First-principles data

At the r²SCAN on HSE06 geometries level, a N atom occupying an O lattice site next to an Y atom occupying a Hf lattice site in monoclinic hafnium oxide (P21/c) (charge state +3, total spin 1/2, O site with CN = 3 (avg. O–Hf 2.08 Å), point group ≈ C1) shows an integrated spin density summed over all Hf sites of 0.02 electrons, an integrated spin density summed over all N sites of 0.65 electrons, an integrated spin density summed over all O sites of 0.34 electrons and an integrated spin density summed over all Y sites of 0.00 electrons.